## bare cubic TaN(100), distorted, surface Ta atom (bonded to 5 N, and to Cl of the adsorbate; 0.6 Å below the adsorbate-free surface's top heavy atom; one of 2 alike) beside intact adsorbed AlCl3, coverage 0.65 per nm²
r2SCAN on r2SCAN+rVV10 geometries results
remark: the thin slab distorts; the surface is metastable, as it has a lower form
Bader charge of Ta (ground state): 1.71 e
Bader charge of Ta (with the core hole, counting its charge): 1.21 e